Within B3LYP-D4/C-PCM, intermediate, Si-N cleavage in Si(OH)$_3$-NH$_2$ by NH$_3$ (aq), SiN_x cluster model (3 further explicit waters, etchant at 1 mol/L, associative path; at this point: adduct) is found to have a Si-N bond distance (bond to the leaving group) of 1.961 Å.

Within B3LYP-D4/C-PCM, the first transition state in the aqueous cleavage of the Si-N bond of SiCl(OH)2-NHSiH3 (a cluster model of nitride with leftover Cl) by H2PO4⁻ (3 further explicit waters, etchant at 1 mol/L, associative path; at this point: Si-O forms) is found to have a Si-N bond distance (bond to the leaving group) of 1.713 Å, a magnitude of the unstable-mode frequency of 122 cm^-1, a silicon–oxygen separation along the forming bond of 2.304 Å and an angle of the bond being formed to the leaving-group bond of 81 deg.